LiZn (space group Pmma) by PET-OMAD-S (machine-learned potential) (remark: doubtful: the cell and its end members may not have kept one structure) -> enthalpy of mixing ΔH_mix with respect to pure P63/mmc lithium and P63/mmc zinc -155.9 meV atom⁻¹